Simulation summary

| formula | symmetry | functional | enthalpy of formation [eV atom⁻¹] |
|---|---|---|---|
| monoclinic Cs3 La1 Lu2 S6 | Cm | PET-OMat-S (machine-learned potential) | -1.82 |
| CdZnTe2 | Cm | SevenNet-0 (machine-learned potential) | -0.48 |
| W2MoAl | Ama2 | PET-MAD-S 1.6 (machine-learned potential) | -0.12 |
| CsKIn2O2 | Cm | HSE | -1.05 |